Sr2Pd4InAs3 in C222, La substituting for Sr, 1 in 6 / r2SCAN+D3(BJ)-ATM / electronic DOS in a window of about ±0.4 eV centered on the Fermi energy: 0.507 states/eV per atom
Fe$_3$Pt, film, in (100) orientation,, thickness t ≈ 7 Å / PBEsol / magnetic moment per atom: 2.20 μB per atom
orthorhombic ruthenium diboride, aluminum substitutional on ruthenium, on 1 of 8 sublattice sites / r²SCAN / electronic DOS in a window of about ±0.4 eV centered on the Fermi energy: 0.254 states/eV per atom
CdSbTl, film, in (010) orientation,, approximately 10 Å thick, with Hg on the outermost Tl sites / optPBE-vdW / WF: 4.66 eV
chalcopyrite ZnSnAs2 in I-42d, Te substituting for Zn, 1 in 8 / MACE-MPA-0 (machine-learned potential) / energy of substitution: 2.39 eV
CoPt$_2$Rh$_6$ in C2/m, no. 12, (100) slab, t$_{film}$ = 21.6 Å / r²SCAN / average nearest-neighbor distance: 2.635 Å / film thickness (nucleus to nucleus): 20.77 Å / separation of the closest pair of atoms: 2.519 Å
VCoSi in R-3m, (11-20) surface, 3.7 Å film / r2SCAN+rVV10 (remark: doubtful: it includes the strain energy of another functional's geometry) / surface formation energy: 2.40 J/m²
elemental bismuth in P6$_3$/mmc, no. 194, (10-10) slab, t$_{film}$ = 9.3 Å / GAM / surface formation energy: 0.19 J/m² [experiment: Bi (phase not stated): mean surface energy = 0.55 J/m² (523 K, approximate value)]
AsF$_2$N in Cmc2$_1$, no. 36 / PBEsol+D3(BJ) / mean atomic volume: 14.4 Å3/atom
indium monophosphide, scandium substitutional on indium, on 1 of 16 sublattice sites / r²SCAN / lattice parameter a: 5.908 Å / average nearest-neighbor distance at the 4-coordinate dopant site: 2.560 Å / volume change per atom: 0.163 %
VMo2C2 in R-3m / mBEEF (remark: doubtful: it includes the strain energy of another functional's geometry) / formation enthalpy: -0.21 eV per atom
C$_2$Ge$_4$Si$_5$Sn in P3m1, no. 156 / r2SCAN+SOC / electronic DOS in a window of about ±0.4 eV centered on the Fermi energy: 0.071 states/eV per atom
Pt$_4$Rh$_4$W in I4/mmm, no. 139, (110) slab, t$_{film}$ = 11.5 Å / LDA / WF: 5.21 eV
NSc$_2$TiZn in P4/mmm, no. 123, neutral hydrogen interstitial, pure-element reservoirs, 30-atom supercell / WC (remark: doubtful: it includes the strain energy of another functional's geometry) / formation energy: -0.74 eV
yttrium selenide fluoride in P6$_3$/mmc, no. 194, (10-10) slab, t$_{film}$ = 3.5 Å / r2SCAN+D3(BJ) / surface formation energy: 0.76 J/m²
D019 Ti3In in P63/mmc, Sc substituting for Ti, 1 in 18 / PET-OMat-S (machine-learned potential) / energy of substitution: 0.11 eV
Co$_3$RuSi$_8$ in Fmmm, no. 69, neutral cobalt vacancy (site 1 of 2), supercell of 24 atoms / BEEF-vdW / electronic DOS in a window of about ±0.4 eV centered on the Fermi energy: 0.400 states/eV per atom
AlOSr$_3$ in Pm-3m, no. 221, nitrogen substitutional on oxygen, on 1 of 8 sublattice sites / SCAN (remark: doubtful: it includes the strain energy of another functional's geometry) / energy of substitution: 4.23 eV
Ti2Mn2Ir2ZnAl in P-4m2, neutral Ti vacancy (site 2 of 2), 32-atom cell, from the pure elements / r2SCAN+rVV10 (remark: doubtful: it includes the strain energy of another functional's geometry) / formation energy: 0.59 eV
Ga$_2$LaPd$_2$Sc in P-3m1, no. 164, (10-10) slab, t$_{film}$ = 3.8 Å / PET-MAD-S 1.6 (machine-learned potential) / surface formation energy: 1.49 J/m²
FeGeMn in P31m, no. 157 / r²SCAN / electronic DOS in a window of about ±0.4 eV centered on the Fermi energy: 0.589 states/eV per atom / spin polarization P close to the Fermi level: -65.43 % / maximum local spin moment: 3.389 μB
AlCd$_{11}$Fe$_2$ in Cm, no. 8 / r²SCAN / electronic DOS in a window of about ±0.4 eV centered on the Fermi energy: 0.403 states/eV per atom / spin polarization P close to the Fermi level: -33.15 % / maximum local spin moment: 2.749 μB / mixing energy relative to FeAl$_6$ and FeCd$_6$ in the Cmcm structure: 35.54 meV atom⁻¹
AgAl in C2/m, no. 12, (100) slab, t$_{film}$ = 4.1 Å / r2SCAN+D3(BJ)+SOC (remark: doubtful) / electronic DOS in a window of about ±0.2 eV centered on the Fermi energy: 0.432 states/eV per atom
CeC3O6H3 in R3m, neutral C vacancy, 26-atom cell, from the pure elements / PBEsol / formation energy: 0.80 eV
Sr4PSe2 in Cmcm, S substituting for P, 1 in 6 / r²SCAN / energy of substitution: -1.01 eV
BaIn$_2$Ir$_4$Sn$_4$ in I-42m, no. 121, (001) slab, t$_{film}$ = 9.6 Å / HSE06 / computed energy gap: 0.00 eV
Cl$_6$MgRbRh in P312, no. 149 / PBEsol / G$_{VRH}$: 9.00 GPa / aggregate Young's modulus Y (VRH): 23.46 GPa / single-crystal elastic constant C11: 41.35 GPa / single-crystal elastic constant C12: 16.36 GPa / single-crystal elastic constant C13: 12.23 GPa
GaIn$_2$Mg$_5$ in I4/mmm, no. 139, (100) slab, t$_{film}$ = 11.1 Å / PBEsol / WF: 3.85 eV
InPdZr$_6$ in I4/mmm, no. 139, (100) slab, t$_{film}$ = 4.4 Å / r²SCAN / surface formation energy: 1.48 J/m²
manganese aluminum in Pm-3m, no. 221, (110) slab, t$_{film}$ = 10.3 Å / r²SCAN / electronic DOS in a window of about ±0.2 eV centered on the Fermi energy: 0.510 states/eV per atom / spin polarization P close to the Fermi level: -29.43 % / maximum local spin moment: 3.887 μB
Br$_4$Cl$_2$Cs$_2$KMo in I4/mmm, no. 139 / HSE06 (remark: doubtful: the cell and its end members may not have kept one structure) / mixing energy relative to Cs$_2$KMoBr$_6$ and Cs$_2$KMoCl$_6$ in the Fm-3m structure: 2.114 meV atom⁻¹
MoReSe$_6$Ta in Cm, no. 8, atomically thin sheet, 1L / optB88-vdW / formation enthalpy: -0.55 eV per atom